NbVO5 (Cm), at 8 GPa | DFT (PBEsol) | d_max from O to its first coordination shell 2.157 Å | volume change -5.021 %
bismuth trioxide (#43) | DFT (PBEsol) | d_max from O to its first coordination shell 2.261 Å
Hg2SO4 (P2/c), -2% biaxial strain in the (001) plane | r²SCAN+D3(BJ) | d_max from O to its first coordination shell 1.508 Å | strain perpendicular to the (001) plane 2.655 %
LiV2O4 (#11), -1.5% uniaxial strain along [001] | DFT (PBE) | d_max from O to its first coordination shell 2.163 Å
α-TeO2 (P41212), -3.6% uniaxial strain along [110], other dimensions held | DFT (PBEsol) | d_max from O to its first coordination shell 2.135 Å
Ag2GeO2 (#15), +1% uniaxial strain along [001] | DFT (PBEsol) | d_max from O to its first coordination shell 2.218 Å | mean ε_trans -0.174 %
beta′-molybdic oxide, +0.5% biaxial strain in the (001) plane | DFT (PBEsol) | d_max from O to its first coordination shell 1.909 Å | strain perpendicular to the (001) plane -0.121 %
hafnium titanate (#47), +1.5% uniaxial strain along [010] | r2SCAN meta-GGA | d_max from O to its first coordination shell 2.115 Å | mean ε_trans -0.188 %
Ti3SiO8 (#12), -2% biaxial strain in the (001) plane | DFT (PBEsol) | d_max from O to its first coordination shell 1.981 Å | strain perpendicular to the (001) plane 2.278 %
orthorhombic-II hafnium dioxide | DFT (PBE) | d_max from O to its first coordination shell 2.272 Å
Ga3AlO6 (#8), +3% biaxial strain in the (001) plane | DFT (PBEsol) | d_max from O to its first coordination shell 2.108 Å | strain perpendicular to the (001) plane -1.679 %
TiIrO4 (#14), -1.5% uniaxial strain along [001] | DFT (PBEsol) | d_max from O to its first coordination shell 2.015 Å | mean ε_trans 0.572 %
Mo2O3S3 (C2/m), at 7.5 GPa | DFT (PBEsol) | d_max from O to its first coordination shell 1.861 Å | volume change -4.751 %
high-temperature clinoenstatite (magnesium metasilicate) (#15), -1% biaxial strain in the (010) plane | DFT (PBE) | d_max from O to its first coordination shell 1.692 Å | strain perpendicular to the (010) plane 0.757 %
LaTiTaO6 (#33), -0.75% biaxial strain in the (001) plane | DFT (PBE) | d_max from O to its first coordination shell 2.153 Å | strain perpendicular to the (001) plane 0.459 %
BaPbZr2O6 (#38), -2% biaxial strain in the (100) plane | DFT (PBEsol) | d_max from O to its first coordination shell 2.375 Å | strain perpendicular to the (100) plane 1.202 %
SiGe3O8 (#71), -3% biaxial strain in the (001) plane | DFT (PBEsol) | d_max from O to its first coordination shell 1.935 Å | strain perpendicular to the (001) plane 0.991 %
Ta2NbAsO10 (#38), +1.5% biaxial strain in the (001) plane | DFT (PBE) | d_max from O to its first coordination shell 2.016 Å | strain perpendicular to the (001) plane -0.935 %
gold dioxide (#69), -1.5% biaxial strain in the (001) plane | r²SCAN+rVV10 | d_max from O to its first coordination shell 1.952 Å | strain perpendicular to the (001) plane 1.510 %
Sn3SiO8 (Cmmm), +1% uniaxial strain along [001] | DFT (PBE) | d_max from O to its first coordination shell 2.078 Å | mean ε_trans -0.347 %
Hf2ZrNbO8 (#25), +1% biaxial strain in the (001) plane | DFT (PBE) | d_max from O to its first coordination shell 2.084 Å | strain perpendicular to the (001) plane -0.434 %
monoclinic zirconium oxide, -1% uniaxial strain along [010] | DFT (PBEsol) | d_max from O to its first coordination shell 2.249 Å | mean ε_trans 0.483 %
GeSiO4 (#44), at 5 GPa | r2SCAN meta-GGA | d_max from O to its first coordination shell 1.739 Å | volume change -12.79 %
SrPbZr2O6 (#25), -1.6% biaxial strain in the (010) plane | DFT (PBE) | d_max from O to its first coordination shell 2.156 Å | strain perpendicular to the (010) plane 1.082 %
TaNbO5 (P2/m), +1% biaxial strain in the (100) plane | r2SCAN meta-GGA | d_max from O to its first coordination shell 2.079 Å | strain perpendicular to the (100) plane -0.705 %
GeSi3O8 (#47), +0.8% biaxial strain in the (001) plane | DFT (PBEsol) | d_max from O to its first coordination shell 1.889 Å | strain perpendicular to the (001) plane -0.232 %
GeSiN2O (#8), +2% uniaxial strain along [010] | DFT (PBE) | d_max from O to its first coordination shell 1.782 Å | mean ε_trans -0.475 %
CdSnO3 (C2/m), -1.6% biaxial strain in the (100) plane | DFT (PBEsol) | d_max from O to its first coordination shell 2.340 Å | strain perpendicular to the (100) plane 1.357 %
IrPtO4 (#65) | DFT (PBE) | d_max from O to its first coordination shell 2.039 Å
SnGeO4 (#13), -2.4% biaxial strain in the (100) plane | r2SCAN meta-GGA | d_max from O to its first coordination shell 2.122 Å | strain perpendicular to the (100) plane 2.350 %
BaSrRu2O6 (#38) | DFT (PBE) | d_max from O to its first coordination shell 2.074 Å
SnGe2O6 (#5) | DFT (PBEsol) | d_max from O to its first coordination shell 1.950 Å